Simulation summary

LDA gives GaIn2Ag3O6 [C2/m] an alloy formation enthalpy from the R-3m parent compounds AgInO2 and AgGaO2 of 11.35 meV/atom.